Simulation summary

Cu3NbS2Te2 [Cmm2], Se substituting for S, 1 in 8
functional: r2SCAN
lattice constant a: 7.981 Å
lattice constant b: 8.299 Å
lattice constant c: 5.707 Å
mean distance from the doped site to its 4 nearest neighbours: 2.461 Å
change in volume per atom: 0.615 %

In₄Ba₉ [P1̄, no. 2], neutral In vacancy (VIn), supercell of 26 atoms
functional: AM05
density of states within about 0.4 eV of the Fermi level: 1.050 states/eV per atom

molybdenum hemicarbide [Pbcn, no. 60], substitutional Si on the C site (SiC), 25% Si-doped
functional: WC
density of states within about 0.4 eV of the Fermi level: 0.638 states/eV per atom

InNaK₂As₂ [C2/c, no. 15], substitutional Ge on the As site (GeAs), site fraction 1/8
functional: HSE06
substitution energy: 1.8 eV

Au₂Sc₃Mg(110) [P4/mmm, no. 123], 9.7 Å slab
functional: MS-B86bl
work function: 3.7 eV

titanium(IV) telluride [P6₃mc, no. 186], neutral interstitial H atom (Hᵢ), supercell of 24 atoms
functional: HSE06+D3(BJ)
density of states within about 0.4 eV of the Fermi level: 0.256 states/eV per atom

ordered Sr₀.₂₅Ca₀.₇₅PdAg [Pmm2, no. 25]
functional: HSE12
density of states within about 0.4 eV of the Fermi level: 0.260 states/eV per atom
energy of mixing from CaPdAg and SrPdAg in the Imma structure: 0.666 meV/atom

Zr4AsS5 [C2/m]
functional: r2SCAN
formation energy: -1.7 eV per atom

Mg3Ga [P-6m2], (11-20) surface, 4.8 Å film
functional: r2SCAN
surface energy: 0.7 J/m²

Cd₄BeSSe₄(112̄0) [R3m, no. 160], 4.1 Å slab
functional: r2SCAN+D3(BJ)
electron affinity: 3.6 eV

IrFe₂Zr₃(110) [P4/mmm, no. 123], 6.8 Å slab
functional: PBEsol+DMFT
largest lasting moment of a d shell in the paramagnet: 1.111 μB
largest instantaneous moment of a d shell: 2.032 μB
mass enhancement of the quasiparticles: 1.970

Ir2Ga9 [Pc], Si substituting for Ga (site 4 of 9), 1 in 36
functional: HSE06
remark: doubtful: it includes the strain energy of another functional's geometry
substitution energy: 0.4 eV

T′-lanthanum copper oxide, substitutional Ca on the Cu site (CaCu), site fraction 1/5
functional: vdW-DF3-opt1
remark: doubtful: it includes the strain energy of another functional's geometry
substitution energy: -4.3 eV

La2BiS [R-3m], (11-20) surface, 10.9 Å film
functional: r2SCAN
surface energy: 0.9 J/m²

HfTi2VSe8 [P2/m], sheet, 1 layer
functional: r2SCAN+D3(BJ)
magnetic moment: 0.1 μB per atom

ordered Cd₀.₇₅Zn₀.₂₅O [Cmmm, no. 65], neutral Cd vacancy (VCd) (site 2 of 2), supercell of 32 atoms
functional: r2SCAN
mean outward shift of the defect site's first shell of neighbours: 0.132 Å
largest shift of a host atom: 0.159 Å